DFT results

At the GGA-PBEsol level, Cs₂KIrF₆ (cesium potassium iridium fluoride) (space group Fm-3m) (remark: without LO-TO splitting) shows a top zone-centre optical mode of 548 1/cm.
According to rVV10, Zr₂TiSe₃Te₃ (space group Cm) (remark: without LO-TO splitting) has a top zone-centre optical mode of 244 1/cm.
At the GGA-PBEsol level, Ru2Rh2Co3 (space group R3m) (remark: without LO-TO splitting) shows a top zone-centre optical mode of 281 1/cm.
According to GGA-PBEsol, Zr₃O₂ (zirconium oxide) (space group R-3c) (remark: without LO-TO splitting) has a top zone-centre optical mode of 478 1/cm.
At the Stillinger-Weber (force field) level, Cd3Hg2Te5 (space group Imm2) (remark: without LO-TO splitting) shows a top zone-centre optical mode of 200 1/cm.
According to GGA-PBEsol, Nb₃Ag₂ intermetallic (space group I4/mmm) (remark: without LO-TO splitting) has a top zone-centre optical mode of 248 1/cm.
At the GGA-PBEsol level, HfTi₂C₂ (hafnium titanium carbide) (space group R-3m) (remark: without LO-TO splitting) shows a top zone-centre optical mode of 613 1/cm.
According to rVV10, VSnPt₂Se₈ (vanadium tin platinum selenide) (space group C2/m) (remark: without LO-TO splitting) has a top zone-centre optical mode of 214 1/cm.
According to MACE-MPA-0 (machine-learned potential), Al₃PAs₂ (space group C2) (remark: without LO-TO splitting) has a top zone-centre optical mode of 388 1/cm.
According to PET-MAD-S 1.6 (machine-learned potential), Au2ZnAt4 (space group I-42m) (remark: without LO-TO splitting) has a top zone-centre optical mode of 153 1/cm.
According to MEAM (force field), Pd5Ni7 (space group C2/m) (remark: without LO-TO splitting) has a top zone-centre optical mode of 252 1/cm.
At the GGA-PBEsol level, Ba2N2At (space group C2/c) (remark: without LO-TO splitting) shows a top zone-centre optical mode of 1302 1/cm.
At the GGA-PBEsol level, Ag₂In₃Bi intermetallic (space group Fmm2) (remark: without LO-TO splitting) shows a top zone-centre optical mode of 165 1/cm.
At the EAM (force field) level, W6Mo (space group I4/mmm) (remark: without LO-TO splitting) shows a top zone-centre optical mode of 227 1/cm.
At the GGA-PBEsol level, Y₂ScIn₃Se₆ (yttrium scandium indium selenide) (space group C2/m) (remark: without LO-TO splitting) shows a top zone-centre optical mode of 228 1/cm.
According to MACE-MPA-0 (machine-learned potential), YPdAs2 (space group P4/nmm) (remark: without LO-TO splitting) has a top zone-centre optical mode of 175 1/cm.